Calculations on Rb2MgCl2Br2 [I4/mmm, no. 139] with DFT-PBEsol yield an elastic Debye temperature of 182.4 K.